First-principles data

| Formula | Space group | Case | Functional | Result |
|---|---|---|---|---|
| Ag2GaAlS4 | Fmm2 | - | PBE | relative energy vs. I4̄ ordering 31.70 meV/atom |
| MgZn₂O₃ | I4̄m2 | biaxially strained by +0.5% in the (100) plane | PBEsol | volume 11.9 Å³ per atom |